DFT results

r2SCAN + dilute-defect thermodynamics predicts that Ni₃Si (space group No. 221) (0.2 at% Ni above stoichiometry) (remark: this method missed its lab check on diffusion in compounds; uses lower magnetic states in which it wasn't relaxed) has an Arrhenius activation energy of diffusion by Si interstitials at 300 °C, including defect formation and migration of 5.24 eV.
RPBE + dilute-defect thermodynamics gives Mo3Si (space group Pm-3n) (0.2 at.% excess Mo) (remark: the same calculation in r2SCAN missed its lab check on diffusion in compounds; a lower path may exist; the path's top is no true saddle, so the barrier is a little low) an Arrhenius activation energy of diffusion by Si interstitials at 300 °C, including defect formation and migration of 7.70 eV.
PBEsol + dilute-defect thermodynamics predicts that IrSi (space group No. 62) (0.2 at% Ir above stoichiometry) (remark: the same calculation in r2SCAN missed its lab check on diffusion in compounds; the perfect crystal would probably distort at 0 K; the crystal distorts easily, so it may depend on the cell; may not be converged with the cell's size) has an effective activation energy of Si interstitial diffusion along the c axis at 300 °C (formation + migration) of 4.40 eV.